{"compound": "rhombohedral ordered Cd₀.₃₇₅Zn₀.₆₂₅Te", "space_group": "R3m, rhombohedral", "method": "GGA-PBEsol", "hole mass (harmonic mean over directions) [m_e]": 0.229}
{"compound": "AgHgSI", "space_group": "Pmma", "system": "+2.4% biaxial strain in the (001) plane, other dimensions held", "method": "SCAN", "remark": "doubtful", "hole mass (harmonic mean over directions) [m_e]": 1.498}